DD-r2SCANH+SOC run on 2H-tungsten ditelluride finished: theoretical band gap = 0.99 eV [observed: WTe2 (1T', 6-layer polytype): band gap 0.06 eV (quantum spin Hall monolayer on bilayer graphene/6H-SiC, ARPES)]
MACE-MPA-0 (machine-learned potential) run on Zr2O (space group Pnnm, #58) (remark: doubtful: it relaxed to a cell whose proportions differ from the given one's by over 8%) finished: Voigt–Reuss–Hill shear modulus = 51.71 GPa, Young's modulus E in the Hill approximation = 141.5 GPa, elastic modulus C11 = 217.3 GPa, elastic modulus C12 = 198.3 GPa, elastic modulus C13 = 128.8 GPa, elastic modulus C33 = 262.3 GPa
SOGGA run on HfFe2F8 (space group I-42m, #121), (110)-oriented surface, film thickness 7.0 Å finished: electron affinity (EA) = 5.36 eV
r2SCANh run on ordered WSe0.5Te1.5 (space group P-6m2, #187) finished: theoretical largest eigenvalue gap in the neighborhood of the Fermi level = 0.717 eV, theoretical energy of the lowest unoccupied state relative to the highest occupied state = 0.717 eV
hybrid DFT (HSE06) run on RbNiBr3 (rubidium nickel tribromide) (space group P6_3/mmc, #194) (remark: not the ground state) finished: unit-cell edge length a = 7.461 angstrom, unit-cell parameter c = 6.306 angstrom, ρ = 4.194 g cm⁻³, mean nearest-neighbour (NN) spacing = 2.799 angstrom, shortest nearest-neighbor distance = 2.566 angstrom [observed: a = 7.268, c = 6.208 Å (2H-BaNiO3 type)]
MS0 run on Pt2W, slab cut parallel to the (010) plane, about 8 Å thick, with palladium in place of the outermost platinum finished: DOS near EF (about ±0.2 eV) = 0.907 states/eV per atom
r2SCAN+rVV10 run on ordered In0.5Ga0.125Al0.375P (space group Cm, #8), neutral In vacancy (site 3 of 3), 32-atom cell, chemical potentials of the pure elements finished: E_form = 3.71 eV
BEEF-vdW run on AlCuRu2 (space group P4/mmm, #123) finished: average volume per atom = 13.4 Å³/atom
hybrid DFT (HSE06) run on NbTa4Hf3C8 (space group Cm, #8), P substituting for C (site 2 of 8), 1 out of 24 finished: substitution energy E_sub = 1.20 eV
DFT-PBEsol run on CrFrSe2 (space group R3m, #160) finished: Debye temperature derived from elastic moduli = 222.7 K
HSE03 run on ScRbF2Cl2 (space group P4/mmm, #123) finished: average volume per atom = 23.6 Å³/atom
DFT-PBEsol run on V3Mo (space group Fm-3m), neutral Mo vacancy, 32-atom cell, V-rich finished: E_form = 3.26 eV